Computed values

We ran r2SCAN meta-GGA on the Ar_i defect in anatase TiO2 (space group #141) (remark: the guest may have taken a host atom's site) and found that its minimum Ar–Ti interatomic distance in charge state +2 is 2.40 Å.